{"formula": "thallium(I) borohydride", "sg": "P4/nmm, no. 129", "xc": "r2SCAN+rVV10", "density [g/cm^3]": 5.36, "formation energy with respect to competing phases [meV atom⁻¹]": 3, "cohesive energy [eV per atom]": 3.07}